1. H/Si(110) at a coverage of one H on every top-layer Si atom, etch step (*Si)(*SiH)2SiBr + HF(g) → (*Si)(*SiH)SiBrF + *SiH2 (HF breaking the Si-Si chain bond), lateral cell size: 1.25 nm²: transition-state theory on HSE06-D3(BJ)//r2SCAN+rVV10 with a ωB97M-V cluster correction (remark: r2SCAN+rVV10 missed its lab check on barriers) log10 of the rate of crossing the barrier in s⁻¹ (from the gas at 1 Torr, per free site, 25 °C) -33.6, log10 of the rate of crossing the barrier in s⁻¹ (from the gas at 1 Torr, per free site, 250 °C) -17.9, log10 of the rate of crossing the barrier in s⁻¹ (from the gas at 1 Torr, per free site, 600 °C) -9.5, log10 of the rate constant of crossing the barrier in s⁻¹ (from the adsorbed state, 25 °C) -27.6, log10 of the rate constant of crossing the barrier in s⁻¹ (from the adsorbed state, 250 °C) -10.7
2. amorphous SiO2 with 4.1 Si-CH3 per nm², etch step (*O)3Si(CH3) + H2O(g) → (*O)2Si(CH3)(OH) + *OH (H2O breaking the Si-O back bond), at the Si that starts bonded to O at 1.62, O at 1.64, O at 1.67 and C at 1.85 Å, whose 1.62 Å bond breaks, 1.45 nm² cell: transition-state theory on RPBE//r2SCAN+rVV10 (remark: r2SCAN+rVV10 missed its lab check on barriers; may include the release of crowding strain; one patch of a glass that a learned potential made; one site of one small amorphous model) log10 of the rate of crossing the barrier in s⁻¹ (from the gas at 1 Torr, per free site, 25 °C) -23.5, log10 of the rate of crossing the barrier in s⁻¹ (from the gas at 1 Torr, per free site, 250 °C) -12.5, log10 of the rate of crossing the barrier in s⁻¹ (from the gas at 1 Torr, per free site, 600 °C) -6.6
3. Si(001)-(2×1):H surface, apart from the reacting sites, reaction SnH4(g) → SnH3* + H* (dissociative adsorption) at the two atoms of one dimer (bare Ge and bare Ge), 2.36 nm² simulation cell: transition-state theory on r2SCAN+rVV10 (remark: this method missed its lab check on barriers) log10 of the rate of crossing the barrier in s⁻¹ (from the gas at 1 Torr, per free site, 600 °C) 4.2, log10 of the rate of crossing the barrier in s⁻¹ (from the gas at 1 Torr, per free site, 800 °C) 4.0, log10 of the rate of crossing the barrier in s⁻¹ (from the gas at 1 Torr, per free site, 1000 °C) 3.8, log10 of the rate constant of crossing the barrier in s⁻¹ (from the adsorbed state, 400 °C) 11.3, log10 of the rate constant of crossing the barrier in s⁻¹ (from the adsorbed state, 600 °C) 11.5, log10 of the rate constant of crossing the barrier in s⁻¹ (from the adsorbed state, 800 °C) 11.6
4. clean Si(001)-(2×1) with a single substitutional C in the top layer, at the nearest equivalent site not directly bonded to the reaction site, reaction SiH2Cl2(g) → SiHCl2* + H* (dissociative adsorption) at the two atoms of one dimer (bare Si and bare Si), 2.36 nm² simulation cell: transition-state theory on rev-vdW-DF2//r2SCAN+rVV10 (remark: r2SCAN+rVV10 missed its lab check on barriers) log10 of the rate of crossing the barrier in s⁻¹ (from the gas at 1 Torr, per free site, 400 °C) 2.0, log10 of the rate of crossing the barrier in s⁻¹ (from the gas at 1 Torr, per free site, 600 °C) 1.9, log10 of the rate of crossing the barrier in s⁻¹ (from the gas at 1 Torr, per free site, 800 °C) 1.9, log10 of the rate of crossing the barrier in s⁻¹ (from the gas at 1 Torr, per free site, 1000 °C) 1.9, log10 of the rate constant of crossing the barrier in s⁻¹ (from the adsorbed state, 400 °C) 9.7, log10 of the rate constant of crossing the barrier in s⁻¹ (from the adsorbed state, 600 °C) 10.2
5. Si0.75Ge0.25(001)-(2×1) with H background coverage around the reaction site, fully strained to Si (−1.0%), reaction Si2H6(g) → SiH3* + SiH3* (dissociative adsorption) at the two atoms of one dimer (bare Si and bare Si), 2.36 nm² simulation cell: transition-state theory on HSE06-D3(BJ)//r2SCAN+rVV10 (remark: r2SCAN+rVV10 missed its lab check on barriers; one random arrangement of the alloy) log10 of the rate of crossing the barrier in s⁻¹ (from the gas at 1 Torr, per free site, 400 °C) 2.1, log10 of the rate of crossing the barrier in s⁻¹ (from the gas at 1 Torr, per free site, 600 °C) 2.1, log10 of the rate of crossing the barrier in s⁻¹ (from the gas at 1 Torr, per free site, 800 °C) 2.2, log10 of the rate of crossing the barrier in s⁻¹ (from the gas at 1 Torr, per free site, 1000 °C) 2.3, log10 of the rate constant of crossing the barrier in s⁻¹ (from the adsorbed state, 400 °C) 8.6, log10 of the rate constant of crossing the barrier in s⁻¹ (from the adsorbed state, 600 °C) 9.5
6. a-HfO2 with 6.7 F/nm², ligand transfer F* + SiBr4 → Br* + SiFBr3, which hands Br to a top Hf atom (originally bonded to 5 F and 1 O), in-plane supercell area: 1.19 nm2: transition-state theory on HSE06-D3(BJ)//r2SCAN+rVV10 (remark: r2SCAN+rVV10 missed its lab check on barriers; a higher saddle may lie on the way; one patch of a glass that a learned potential made; the barrier may be largely the molecule's release from another site; the surface is metastable, as it has a lower form) log10 of the rate of crossing the barrier in s⁻¹ (from the gas at 1 Torr, per free site, 150 °C) -0.8, log10 of the rate of crossing the barrier in s⁻¹ (from the gas at 1 Torr, per free site, 250 °C) -0.7, log10 of the rate of crossing the barrier in s⁻¹ (from the gas at 1 Torr, per free site, 350 °C) -0.6, log10 of the rate constant of crossing the barrier in s⁻¹ (from the adsorbed state, 150 °C) 0.5, log10 of the rate constant of crossing the barrier in s⁻¹ (from the adsorbed state, 250 °C) 2.6, log10 of the rate constant of crossing the barrier in s⁻¹ (from the adsorbed state, 350 °C) 4.0
7. fluorinated β-Ga2O3(010), with 11.6 F per nm², ligand transfer F* + HCOOH → HCOO* + HF, which hands HCOO to a top Ga atom (originally bonded to 3 F and 2 O), 1.37 nm² cell: transition-state theory on RPBE//r2SCAN+rVV10 (remark: r2SCAN+rVV10 missed its lab check on barriers; a lower path may exist; the barrier may be largely the molecule's release from another site; the saddle may be that of another motion; the surface is metastable, as it has a lower form) log10 of the rate of crossing the barrier in s⁻¹ (from the gas at 1 Torr, per free site, 350 °C) -2.2, log10 of the rate constant of crossing the barrier in s⁻¹ (from the adsorbed state, 150 °C) 2.2, log10 of the rate constant of crossing the barrier in s⁻¹ (from the adsorbed state, 250 °C) 4.2, log10 of the rate constant of crossing the barrier in s⁻¹ (from the adsorbed state, 350 °C) 5.6
8. β-Si3N4(0001) surface with 6.0 NH2/nm² and 6.0 NH/nm², reaction N-AlMe(OiPr)* + NH3 → N-Al(NH2)(OiPr)* + CH4 (co-reactant's ligand exchange; following N-H* + AlMe2(OiPr) → N-AlMe(OiPr)* + CH4; the grafted Al is bonded to one N and two NH2 of the surface), 1.50 nm² simulation cell: transition-state theory on ωB97M-V//r2SCAN+rVV10 (remark: r2SCAN+rVV10 missed its lab check on barriers; a lower path may exist) log10 of the rate of crossing the barrier in s⁻¹ (from the gas at 1 Torr, per free site, 100 °C) -10.1, log10 of the rate of crossing the barrier in s⁻¹ (from the gas at 1 Torr, per free site, 200 °C) -7.2, log10 of the rate of crossing the barrier in s⁻¹ (from the gas at 1 Torr, per free site, 300 °C) -5.4, log10 of the rate of crossing the barrier in s⁻¹ (from the gas at 1 Torr, per free site, 400 °C) -4.0, log10 of the rate constant of crossing the barrier in s⁻¹ (from the adsorbed state, 100 °C) -4.4, log10 of the rate constant of crossing the barrier in s⁻¹ (from the adsorbed state, 200 °C) -0.8
9. Ge(001)-(2×1):Cl surface, apart from the reacting sites, reaction Si2H6(g) → Si2H5* + H* (dissociative adsorption) at the two atoms of one dimer (bare Ge and bare Ge), 2.56 nm² simulation cell: transition-state theory on RPBE//r2SCAN+rVV10 (remark: r2SCAN+rVV10 missed its lab check on barriers) log10 of the rate of crossing the barrier in s⁻¹ (from the gas at 1 Torr, per free site, 300 °C) -5.0, log10 of the rate of crossing the barrier in s⁻¹ (from the gas at 1 Torr, per free site, 400 °C) -4.0, log10 of the rate of crossing the barrier in s⁻¹ (from the gas at 1 Torr, per free site, 500 °C) -3.2